Calculated properties

compound & space group & method & calculated energy gap [eV] \\
\hline
BeBrCl & Ima2 & HSE06@PBE & 7.01 \\